[r2SCAN+rVV10] beta-PbTeO3: orientation-averaged dn/dp = 27.26 10⁻³ per GPa, maximum stress-optic coefficient = 10.31 per TPa, maximum M2 (longitudinal acoustic mode) = 40.8 10⁻¹⁵ s³/kg, largest Brillouin scattering figure of merit n⁷p²/ρv = 785.8 10⁻⁹ m² s/kg
[r2SCAN+rVV10] BeCsCl3 in Amm2, orthorhombic: E_form = -1.99 eV atom⁻¹